Computed values

According to r²SCAN, hydrogen interstitial defect in a-In-Sb-O, In/Sb = 5/1 (total charge -1, hydroxyl O with neighbours Sb (2.07 Å) and In (2.31 Å), 1.85 Å between H and the next O) (remark: a learned potential made the glass; this method's wavenumbers just missed their lab check) has a harmonic wavenumber of the O–H stretching mode of 3334 1/cm, a bond length d(O-H) of 0.986 Å and a Bader net charge on hydrogen of 0.60 e.
At the r²SCAN level, H interstitial in amorphous In-Ga-Sn-O (In:Ga:Sn = 4:1:1) (in charge state -1, bonded as H–O(In)3 with O–In distances 2.14, 2.15, 2.62 Å, next O 1.54 Å from H) (remark: a learned potential made the glass; this method's wavenumbers just missed their lab check) shows a harmonic wavenumber of the O–H stretching mode of 2847 1/cm, a bond length d(O-H) of 1.009 Å and a Bader net charge on hydrogen of 0.62 e.
According to r²SCAN, interstitial H in amorphous In-Ge oxide (In:Ge = 5:1) (charge -1, as a hydroxyl whose O is bonded to In at 2.19 Å, In at 2.21 Å, In at 2.24 Å, with the next O 2.44 Å from H) (remark: a learned potential made the glass; this method's wavenumbers just missed their lab check) has a harmonic wavenumber of the O–H stretching mode of 3657 1/cm, a bond length d(O-H) of 0.971 Å and a Bader net charge on hydrogen of 0.58 e.
At the r²SCAN level, hydrogen interstitial defect in a-In-Ti-O, In/Ti = 5/1 (total charge -1, hydroxyl O with neighbours Ti (1.93 Å) and In (2.17 Å), 1.53 Å between H and the next O) (remark: a learned potential made the glass; this method's wavenumbers just missed their lab check) shows a harmonic wavenumber of the O–H stretching mode of 2691 1/cm, a bond length d(O-H) of 1.015 Å and a Bader net charge on hydrogen of 0.64 e.
At the r²SCAN level, hydrogen interstitial (H_i) in amorphous SnO₂ (charge state +1, H forms a hydroxyl on an O with two Sn neighbours (2.03, 2.10 Å), nearest other O 1.48 Å from H) (remark: a learned potential made the glass; this method's wavenumbers just missed their lab check) shows a harmonic wavenumber of the O–H stretching mode of 2401 1/cm, a bond length d(O-H) of 1.036 Å and a Bader net charge on hydrogen of 0.65 e.
According to r²SCAN, hydrogen interstitial defect in a-In-Nb-O, In/Nb = 5/1 (total charge +1, hydroxyl O with neighbours Nb (2.17 Å) and In (2.40 Å), 2.29 Å between H and the next O) (remark: a learned potential made the glass; this method's wavenumbers just missed their lab check) has a harmonic wavenumber of the O–H stretching mode of 3734 1/cm, a bond length d(O-H) of 0.967 Å and a Bader net charge on hydrogen of 0.57 e.
According to r²SCAN, interstitial H in amorphous In-Si oxide (In:Si = 5:1) (charge +1, as a hydroxyl whose O is bonded to In at 2.20 Å, In at 2.23 Å, In at 2.25 Å, with the next O 1.58 Å from H) (remark: a learned potential made the glass; this method's wavenumbers just missed their lab check) has a harmonic wavenumber of the O–H stretching mode of 2764 1/cm, a bond length d(O-H) of 1.012 Å and a Bader net charge on hydrogen of 0.62 e.